Computed values

formula; symmetry; system; theory; remark; result; measured
MoCu2Al; P63/mmc; -; r2SCAN+D3(BJ)-ATM; -; "average DOS within approximately ±0.2 eV of the Fermi level 0.549 states/eV per atom; near-EF spin polarization 49.47 %; maximum local spin moment 1.086 μ_B"; -
magnesium orthosilicate (Mg2SiO4); P-3m1; (0001)-plane biaxial strain: +3%; r2SCAN; -; "a-axis length 6.117 angstrom; c-axis lattice parameter 4.727 angstrom; density ρ 3.050 g cm⁻³; mean nearest-neighbor separation 1.782 angstrom; shortest O–neighbor distance in the first coordination shell 1.616 angstrom; d_max from O to its first coordination shell 1.659 angstrom"; unstrained Mg2SiO4 (forsterite, Pnma): density 3.21 g/cm³ (given as specific gravity)
AlB3N3Sb; R3m; -; LAK; doubtful: it includes the strain energy of another functional's geometry; ΔHf -0.2 eV per atom; -
Ru2CuAl3; Cmmm; -; r2SCAN; -; lowest zone-center optical phonon frequency (negative if imaginary) 138.8 cm⁻¹; -
CuHgAs; P63mc; -; HSEsol; doubtful: it relaxed to a cell whose proportions differ from the given one's by over 8%; calculated band gap Eg 0.0 eV; -
TlPbGaH6; P3m1; -; LDA; -; calculated band gap Eg 0.6 eV; -
InGa4Sb5; R3m; (0001)-plane biaxial strain: +2.4%; r2SCAN; -; relative change in the (0001) interplanar spacing -1.076 %; -
Cd2HgZn3S6; P3m1; +1% biaxial strain in the (10-10) plane; LDA; -; calculated band gap Eg 0.5 eV; -
Zr3PdAu5Al3; Imm2; -; r2SCAN; -; "average DOS within approximately ±0.4 eV of the Fermi level 0.292 states/eV per atom; highest Γ-point phonon frequency of the simulation cell 248.0 cm⁻¹"; -
In4AlSb3P2; Cm; -; HSE06; doubtful: it includes the strain energy of another functional's geometry; alloy formation enthalpy from the Imm2 parent compounds In4AlSb5 and In4AlP5 36.73 meV atom⁻¹; -
titanium disulfide (TiS2); R3m; -; GFN1-xTB (tight binding); doubtful: it relaxed to a cell whose proportions differ from the given one's by over 8%; "average DOS within approximately ±0.2 eV of the Fermi level 1.354 states/eV per atom; average band velocity magnitude at EF 0.556 10⁵ m/s"; -
Zr3CoNi2Ga3; P-62m; -; PET-OMat-S (machine-learned potential); -; bulk modulus K 138 GPa; -
Ca2NI; P63/mmc; (10-10)-plane biaxial strain: +3%; r2SCAN; -; "lowest zone-center optical phonon frequency (negative if imaginary) 45.02 cm⁻¹; direction-averaged optical dielectric constant 5.071; long-wavelength refractive index n∞ averaged over polarisation directions 2.252"; -
ZrAuGa; P63mc; -; PBEsol; -; "average DOS within approximately ±0.2 eV of the Fermi level 0.312 states/eV per atom; energy per atom referenced to the F-43m structure -83.92 meV atom⁻¹"; -
Rb2AuAgTe2; C2/m; on the lattice of Rb2AuAgSe2; r2SCAN; -; "mean nearest-neighbor separation 2.895 angstrom; mean distance d_avg of the 2 nearest atoms from the Te site 2.625 angstrom"; -
CaMgPH; P4/nmm; -; r2SCAN; -; lowest zone-center optical phonon frequency (negative if imaginary) 84.15 cm⁻¹; -
Hf3Pt2SSe9; P3m1; -1% uniaxial strain along [1-100]; optB88-vdW; -; calculated band gap Eg 0.3 eV; -
LiCdP; R-3m; -; PBEsol; -; average volume per atom 19 A^3/atom; -
FePTe; P21/c; lattice parameters set to FeAsTe values; PET-OMat-S (machine-learned potential); without LO-TO splitting; highest-frequency Γ mode without LO–TO splitting 379 cm⁻¹; -
Y3CoAl3Si2; P-62m; -; HSE06; -; "average DOS within approximately ±0.2 eV of the Fermi level 0.187 states/eV per atom; G_Hill 81.03 GPa; Young's modulus E in the Hill approximation 192.0 GPa; elastic constant C11 184.9 GPa; elastic constant C12 45.29 GPa; elastic constant C13 65.31 GPa"; -
TiNi2In; Fm-3m; -; HSE06; -; lowest zone-center optical phonon frequency (negative if imaginary) 104.2 cm⁻¹; -
CdAlSbSe; R3m; -1% biaxial strain in the (0001) plane; optB88-vdW; -; lowest zone-center optical phonon frequency (negative if imaginary) 42.12 cm⁻¹; -
Rh2PdAl; I4/mmm; -; PBEsol; -; intrinsic resistivity at 300 K 41 μΩ-cm; -
RbK2AgO2; I4/mmm; -; r2SCAN; -; "lowest zone-center optical phonon frequency (negative if imaginary) 58.77 cm⁻¹; average lattice thermal conductivity at 300 K 1.461 W/m·K; lattice thermal conductivity perpendicular to the c axis at 300 K 1.304 W/m·K; lattice thermal conductivity in the c direction at 300 K 1.775 W/m·K; lattice thermal conductivity (κxx + κyy + κzz)/3 at 300 K with one isotope per element 1.466 W/m·K"; -